Formula	Space group	Case	Method	Remark	Result
Ge₂SiC₂	C2/m	-	DFT-PBEsol	-	density of states N(E) averaged over approximately E_F ± 0.2 eV 0.233 states/eV per atom
LaZnAl₂Sn	I4mm	-	DFT-PBEsol	-	volume per atom 21.5 Å^3/atom
Y2FeAu	P4/mmm	+0.75% biaxial strain in the (001) plane	DFT-r2SCAN	doubtful	volume per atom 22.2 Å^3/atom
Mg4RuAu3	P4/mmm	-	DFT-r2SCAN	-	volume per atom 16.7 Å^3/atom